{"formula": "Ge–N bond cleavage in GeF₃-NH₂ (a cluster model of an oxidized germanium nitride surface) by HF in aqueous solution", "case": "microsolvated by 3 extra waters, 1 mol/L etchant, associative route", "xc": "r2SCAN-D4/SMD//B3LYP-D4", "remark": "this method missed its lab check", "Gibbs energy barrier at 25 °C (largest rise from the reactants or any minimum reached first) [kJ/mol]": 88.9, "log10 of the Eyring rate per bond in s⁻¹ (25 °C, 1 mol/L of etchant)": -2.8}
{"formula": "hydrolytic cleavage of the indium–antimony bond of the InSb model compound In(OH)₂(H₂O)-SbH₂ by H2O in an aqueous medium", "case": "3 further explicit waters, in pure water, an alternative to the lowest path found, hydrolysis", "xc": "LC-ωPBE-D3(BJ)/SMD//B3LYP-D4", "remark": "this method missed its lab check; rough, as a constrained structure stands in for a saddle; the metal has fewer neighbors than in many solids, so may react far more easily than its film; the metal may hold too few waters; ωB97M-V's barriers on metals are below measured ones", "Gibbs energy barrier at 25 °C (largest rise from the reactants or any minimum reached first) [kJ/mol]": 109.6}
{"formula": "Ta–N bond cleavage in TaO(OH)₂-NHTaO(OH)₂ (a cluster model of an oxidized tantalum nitride surface) by HCl in aqueous solution", "case": "1 M pre-complexed etchant, +3 explicit H2O, new metal-ligand bond forms first", "xc": "r2SCAN-D4/SMD//B3LYP-D4", "remark": "this method missed its lab check; the metal has fewer neighbors than in many solids, so may react far more easily than its film; the metal may hold too few waters; ωB97M-V's barriers on metals are below measured ones; forms with a further bridge, which can be much lower, were left out", "Gibbs energy barrier at 25 °C (largest rise from the reactants or any minimum reached first) [kJ/mol]": 47.3, "log10 of the Eyring rate per bond in s⁻¹ (25 °C, 1 mol/L of preassociated etchant)": 4.5}
{"formula": "aqueous Si–N hydrolysis of the Si(OH)₃-NHSiH₃ cluster model of SiN_x with water as the attacking species", "case": "associative mechanism, in pure water, 2 extra water molecules treated explicitly", "xc": "ωB97M-V/C-PCM//B3LYP-D4", "remark": "this method missed its lab check; ωB97M-V's Si-N barriers are far below those from measured etch rates", "Gibbs energy barrier at 25 °C (largest rise from the reactants or any minimum reached first) [kJ/mol]": 96.1, "log10 of the Eyring rate per bond in s⁻¹ (25 °C, in pure water)": -4.0}
{"formula": "Si-H bond scission in Si(OH)₃-H by OH⁻ with N(CH₃)₄⁺ in water", "case": "explicit solvation by 3 extra waters, 1 molar etchant in preassociated form, associative channel", "xc": "LC-ωPBE-D3(BJ)/SMD//B3LYP-D4", "remark": "this method missed its lab check; B3LYP-D4 and ωB97M-V disagree, so the saddle may be misplaced", "Gibbs energy barrier at 25 °C (largest rise from the reactants or any minimum reached first) [kJ/mol]": 55.6, "log10 of the Eyring rate per bond in s⁻¹ (25 °C, 1 mol/L of preassociated etchant)": 3.1}
{"formula": "NH₂O⁻-mediated Ge–Si bond scission in the SiGe model cluster Ge(SiH₃)₃-SiH₃ in water", "case": "3 additional explicit water molecules, 1 M etchant, direct pathway without adduct formation", "xc": "ωB97M-V/SMD//B3LYP-D4", "remark": "this method missed its lab check; rough, as its top isn't a saddle; ωB97M-V's barriers for Ge and SiGe are far above those from measured etch rates", "Gibbs energy barrier at 25 °C (largest rise from the reactants or any minimum reached first) [kJ/mol]": 137.3, "log10 of the Eyring rate per bond in s⁻¹ (25 °C, 1 mol/L of etchant)": -11.3, "log10 of the second-order Eyring rate constant per bond in L mol⁻¹ s⁻¹ (25 °C, dilute limit)": -11.3}
{"formula": "oxidative attack of aqueous HO₂⁻ on the Ge–Si bond of the GeH₂F–SiH₃ cluster model of SiGe", "case": "reactants plus 3 explicit H2O, etchant conc. 1 M, multistep oxidative route", "xc": "LC-ωPBE-D3(BJ)/SMD//B3LYP-D4", "remark": "this method missed its lab check; counts from a minimum that may not be reached; ωB97M-V's barriers for Ge and SiGe are far above those from measured etch rates", "Gibbs energy barrier at 25 °C (largest rise from the reactants or any minimum reached first, even off the path) [kJ/mol]": 65.9, "log10 of the Eyring rate per bond in s⁻¹ (25 °C, 1 mol/L of etchant)": 1.2}
{"formula": "OH⁻-induced Si–Si cleavage of SiF₃-SiH₂SiH₃ in water (cluster model for Si)", "case": "microsolvated by 3 extra waters, 1 mol/L etchant, associative route", "xc": "LC-ωPBE-D3(BJ)/SMD//B3LYP-D4", "remark": "this method missed its lab check", "Gibbs energy barrier at 25 °C (largest rise from the reactants or any minimum reached first) [kJ/mol]": 81.5, "log10 of the Eyring rate per bond in s⁻¹ (25 °C, 1 mol/L of etchant)": -1.5}